First-principles data

r2SCAN+rVV10 run on clean (110) surface of RuO₂, H2 adsorbed, 1.18 nm² of surface per supercell (remark: r2SCAN+rVV10's magnetism here may be an artefact) finished: Δμ per cell on adsorption (positive for positive end outward) = 0.11 e Å, ΔΦ_ads = -0.15 eV, ΔE_ZPE of adsorption = 0.15 eV, molar entropy of adsorption (harmonic) at 250 °C and 1 bar = -116 J/(mol K)